First-principles data

TlKSe<sub>2</sub> (space group I-42d, No. 122); DFT (r2SCAN); formation energy -0.8 eV/atom
Na4NbS2F3 (space group R3m); HSE06+D3; formation energy -2.3 eV/atom
WCuSr<sub>2</sub>O<sub>6</sub> (space group I4/m, No. 87); r²SCAN+rVV10; formation energy -2.6 eV/atom
FeLiK<sub>2</sub>Cl<sub>6</sub> (space group Fm-3m, No. 225); r²SCAN+U; formation energy -1.7 eV/atom
La2O2Se (space group Amm2); DFT-PBE; formation energy -3.1 eV/atom
AuRb (space group I4<sub>1</sub>md, No. 109); DFT-PBE; formation energy -0.2 eV/atom
V<sub>2</sub>ZnO<sub>4</sub> (space group Fd-3m, No. 227); DFT-PBE; formation energy -2.0 eV/atom
AuPt<sub>5</sub>O<sub>8</sub> (space group P-4m2, No. 115); DFT (r2SCAN); formation energy -0.5 eV/atom